Simulation summary

| crystal | system | functional | remark | contrib. of named motion to band [%] |
|---|---|---|---|---|
| pristine Ru(0001) slab | band of the bend of CH bonded to two C and Ru (mixed with the C-C stretch of CH bonded to two C and Ru; the 4th highest in wavenumber of 7 such; one mode per cell) at the reacting site after the step C5H5* → C5H4* + H* (earlier: Cp is adsorbed alone), simulation cell of 1.0 nm² | r²SCAN+rVV10 | the product may have lower forms | 52 |
| pristine Ir(111) slab | band of the antisymmetric deformation of CH3 bonded to Ir (mixed with the umbrella of CH3 bonded to N; antisymmetric deformation of CH3 bonded to Si; 2 modes per cell) at the reacting site after the step SiMe3* → SiMe2* + Me* (earlier: SiMe3(NMe2) dissociates at its bond to NMe2), simulation cell of 1.0 nm² | r²SCAN+rVV10 | the product may have lower forms | 59 |
| alpha-cristobalite SiO2 (101) surface carrying 4.9 × 10¹⁴ single silanols/cm² | band of the bend of OH bonded to Si (mixed with the Si-O stretch of OH bonded to Si; the higher in wavenumber of 2 such; one mode per cell) at the reacting site before the step O-HfCl3* + N2H4 → O-HfCl2(NHNH2)* + HCl (earlier: HfCl4 binds at O-H and loses Cl as HCl), simulation cell of 1.6 nm² | r²SCAN+rVV10 | - | 57 |
| β-Si3N4(0001) with NH2 and NH coverages of 6.0 and 6.0 nm⁻² | band of the Hf-N stretch of NH2 bonded to Hf (one mode per cell) at the reacting site before the step N-HfCl2(NH2)* + NH3 → N-HfCl(NH2)2* + HCl (earlier: HfCl4 binds at N-H and loses Cl as HCl, then NH3 replaces the grafted group's Cl with NH2, releasing HCl), simulation cell of 1.5 nm² | r²SCAN+rVV10 | less sure, as it couples to atoms that were held | 75 |
| bare Si(100), with buckled dimers (p(2×2)) | band of the antisymmetric Hf-Cl stretch of Cl bonded to Hf (mixed with the motion of the slab's own bonds; one mode per cell) at the reacting site after the step HfCl3* → HfCl2* + Cl* (earlier: HfCl4 dissociates at its bond to Cl), 1.2 nm² cell | r²SCAN+rVV10 | the product may have lower forms; less sure, as it couples to atoms that were held | 51 |